With r2SCAN, we obtain for a freestanding 0.66 nm (100) film of cubic cobalt monosilicide (CoSi) (space group No. 198) (12 atomic layers, both faces Co/Si-terminated and cut 0.87 Å above the next Co/Si layer) (remark: magnetic here, unlike the bulk, perhaps spuriously) a relaxed interlayer distance between layers 1 and 2 from the top (negative because their order is reversed) of -0.025 angstrom, an optimized spacing between layers 2 and 3, counted from the top surface of 0.610 angstrom and an optimized spacing between layers 3 and 4, counted from the top surface of 0.255 angstrom.

With r2SCAN, we obtain for a freestanding 0.64 nm (0001) film of hexagonal elemental ruthenium (Ru) (space group No. 194) (3 atomic layers) an optimized spacing between layers 1 and 2, counted from the top surface of 2.058 angstrom and an optimized spacing between layers 2 and 3, counted from the top surface of 2.058 angstrom.

With PBEsol, we obtain for a freestanding 1.18 nm (100) film of cubic platinum (Pt) (space group No. 225) (6 atomic layers) an optimized spacing between layers 1 and 2, counted from the top surface of 1.905 angstrom, an optimized spacing between layers 2 and 3, counted from the top surface of 1.949 angstrom and an optimized spacing between layers 3 and 4, counted from the top surface of 1.958 angstrom.

With r2SCAN, we obtain for a freestanding 0.68 nm (110) film of tetragonal moly disilicide (MoSi2) (space group No. 139) (3 atomic layers, with 5.6 H atoms/nm² adsorbed in an ordered layer on the top face) an optimized spacing between layers 1 and 2, counted from the top surface of 2.263 angstrom and an optimized spacing between layers 2 and 3, counted from the top surface of 2.218 angstrom.

Calculations on a freestanding 0.83 nm (111) film of cubic copper (Cu) (space group No. 225) (4 atomic layers) with r2SCAN yield an optimized spacing between layers 1 and 2, counted from the top surface of 2.040 angstrom, an optimized spacing between layers 2 and 3, counted from the top surface of 2.049 angstrom and an optimized spacing between layers 3 and 4, counted from the top surface of 2.040 angstrom.

With r2SCAN, we obtain for a freestanding 0.4 nm (111) film of cubic zirconium(III) nitride (ZrN) (space group No. 225) (3 atomic layers, both faces Zr-terminated) (remark: magnetic here, unlike the bulk, perhaps spuriously) an optimized spacing between layers 1 and 2, counted from the top surface of 1.241 angstrom and an optimized spacing between layers 2 and 3, counted from the top surface of 1.241 angstrom.

With r2SCAN, we obtain for a freestanding 0.49 nm (100) film of cubic Al1 Pt1 (space group No. 198) (4 atomic layers, both faces Al/Pt-terminated and cut 0.92 Å above the next Al/Pt layer) an optimized spacing between layers 1 and 2, counted from the top surface of 0.643 angstrom, an optimized spacing between layers 2 and 3, counted from the top surface of 1.761 angstrom and an optimized spacing between layers 3 and 4, counted from the top surface of 0.643 angstrom.

With r2SCAN, we obtain for a freestanding 1.74 nm (110) film of cubic metallic silver (Ag) (space group No. 225) (12 atomic layers) an optimized spacing between layers 1 and 2, counted from the top surface of 1.324 angstrom, an optimized spacing between layers 2 and 3, counted from the top surface of 1.514 angstrom and an optimized spacing between layers 3 and 4, counted from the top surface of 1.434 angstrom.

With r2SCAN, we obtain for a free-standing 0.67 nm thick (110) film of Rh (space group Fm-3m) (5 atomic layers) (remark: magnetic here, unlike the bulk, perhaps spuriously) an optimized spacing between layers 1 and 2, counted from the top surface of 1.169 angstrom, an optimized spacing between layers 2 and 3, counted from the top surface of 1.401 angstrom and an optimized spacing between layers 3 and 4, counted from the top surface of 1.401 angstrom.

Calculations on a free-standing 0.69 nm thick (111) film of Al (space group Fm-3m) (3 atomic layers, with 7.3 O atoms/nm² adsorbed in an ordered layer on the top face) with r2SCAN yield an optimized spacing between layers 1 and 2, counted from the top surface of 2.353 angstrom and an optimized spacing between layers 2 and 3, counted from the top surface of 2.313 angstrom.

With r2SCAN, we obtain for a freestanding 0.73 nm (111) film of cubic molybdenum (Mo) (space group No. 229) (8 atomic layers) an optimized spacing between layers 1 and 2, counted from the top surface of 0.756 angstrom, an optimized spacing between layers 2 and 3, counted from the top surface of 0.776 angstrom and an optimized spacing between layers 3 and 4, counted from the top surface of 0.960 angstrom.

Calculations on a free-standing 0.72 nm thick (100) film of NiAl (space group Pm-3m) (5 atomic layers, both faces Al-terminated, with 6.1 F atoms/nm² adsorbed in an ordered layer on the top face) with r2SCAN yield an optimized spacing between layers 1 and 2, counted from the top surface of 1.307 angstrom, an optimized spacing between layers 2 and 3, counted from the top surface of 1.516 angstrom and an optimized spacing between layers 3 and 4, counted from the top surface of 1.498 angstrom.